First-principles data

NiPtGeSi (space group Pmc2₁), [001], [100] shear strain component = +2.25% by PBEsol → density of states N(E) averaged over approximately E_F ± 0.2 eV 0.256 states/eV per atom, strain energy per atom 2.063 meV per atom, shear stress τ 2.107 GPa
Sn₄InPdY₂ (space group P4/mmm) by PBE → density of states N(E) averaged over approximately E_F ± 0.2 eV 0.502 states/eV per atom
Si2C3 (space group R3m), at 12 GPa by r2SCAN → density of states N(E) averaged over approximately E_F ± 0.2 eV 0.047 states/eV per atom
Sn₂Ru₂Th (space group I4/mmm) by AM05 → density of states N(E) averaged over approximately E_F ± 0.2 eV 0.496 states/eV per atom
AlCu₂Ni (space group F4̄3m) by PBEsol → density of states N(E) averaged over approximately E_F ± 0.2 eV 0.396 states/eV per atom, average band velocity magnitude at E_F 8.169 10⁵ m/s
HfNb2N3 (space group P-3m1) by LDA → density of states N(E) averaged over approximately E_F ± 0.2 eV 0.427 states/eV per atom
InCr₂ (space group I4/mmm), [100], [001] shear strain component = +3.6% by r2SCAN → density of states N(E) averaged over approximately E_F ± 0.2 eV 0.789 states/eV per atom, average band velocity magnitude at E_F 3.305 10⁵ m/s, strain energy per atom 5.670 meV per atom, shear stress τ 3.481 GPa
HfZr2Ti2N5 (space group I4/mmm), +2.4% biaxial strain in the (110) plane, other dimensions held by PBE → density of states N(E) averaged over approximately E_F ± 0.2 eV 0.435 states/eV per atom, strain energy per atom 23.14 meV per atom, mean in-plane stress σ_∥ (positive = tensile) 13.13 GPa
AlCu (space group P6̄m2), uniaxially strained by -0.75% along [0001] by PBE → density of states N(E) averaged over approximately E_F ± 0.2 eV 0.246 states/eV per atom, average band velocity magnitude at E_F 8.654 10⁵ m/s, strain energy per atom 0.499 meV per atom, uniaxial tensile stress (negative in compression) -1.549 GPa
YGaN2 (space group P4/mmm) by LDA (remark: doubtful) → density of states N(E) averaged over approximately E_F ± 0.2 eV 0.148 states/eV per atom
GeSi4C5 (space group R3m), at 1.5 GPa by vdW-DF-cx (remark: doubtful) → density of states N(E) averaged over approximately E_F ± 0.2 eV 0.176 states/eV per atom
Ni₂LuB₂C (space group I4/mmm) by optB86b-vdW → density of states N(E) averaged over approximately E_F ± 0.2 eV 0.496 states/eV per atom
BiCuS₂ (space group P3m1), under 4 GPa by PBEsol → density of states N(E) averaged over approximately E_F ± 0.2 eV 0.566 states/eV per atom, average band velocity magnitude at E_F 4.225 10⁵ m/s
CuO (space group Cmce) by rev-vdW-DF2 → density of states N(E) averaged over approximately E_F ± 0.2 eV 0.764 states/eV per atom
Sn₂Hf₄CN (space group P3̄m1), in the unit cell of Ti₄Sn₂CN by SCAN → density of states N(E) averaged over approximately E_F ± 0.2 eV 0.270 states/eV per atom
Hf3ScN4 (space group Pm-3m) by r2SCAN → density of states N(E) averaged over approximately E_F ± 0.2 eV 0.249 states/eV per atom
WC-type NbN, +1.5% (112̄0) biaxial strain, out-of-plane dimension fixed by r2SCAN → density of states N(E) averaged over approximately E_F ± 0.2 eV 0.068 states/eV per atom
WMoO6 (space group P4/mmm) by PBE → density of states N(E) averaged over approximately E_F ± 0.2 eV 0.077 states/eV per atom
HfZrCu2Si4 (space group P4mm), +2% biaxial strain in the (001) plane by PBE → density of states N(E) averaged over approximately E_F ± 0.2 eV 0.409 states/eV per atom, strain energy per atom 8.826 meV per atom, mean in-plane stress σ_∥ (positive = tensile) 4.511 GPa
Fe2RuPd2Ni3 (space group Pmm2) by LAK → density of states N(E) averaged over approximately E_F ± 0.2 eV 0.481 states/eV per atom, spin polarization around the Fermi energy -40.04 %, highest spin magnetic moment among all atomic sites 3.372 μB
SnCdSe₂ (space group P4/nmm) by LDA → density of states N(E) averaged over approximately E_F ± 0.2 eV 0.283 states/eV per atom
SnSi₂ (space group Fm3̄m) by PBEsol → density of states N(E) averaged over approximately E_F ± 0.2 eV 0.613 states/eV per atom, average band velocity magnitude at E_F 10.52 10⁵ m/s
Nb₂CN (space group P4/mmm) by PBEsol → density of states N(E) averaged over approximately E_F ± 0.2 eV 0.449 states/eV per atom, average band velocity magnitude at E_F 7.657 10⁵ m/s
Sn₂CuAg₅ (space group Pm), [001], [010] shear strain component = +3.38% by PBE+D3(BJ) → density of states N(E) averaged over approximately E_F ± 0.2 eV 0.257 states/eV per atom